First-principles data

DFT-r2SCAN gives CePt3B [P4mm] a total DOS at the Fermi energy calculated with SOC of 0.57 per eV per atom.

DFT-r2SCAN predicts that SrIrPdGaSn [P4/nmm] has a Sn 5p partial density of states at the Fermi level per eV per Sn atom of 0.61.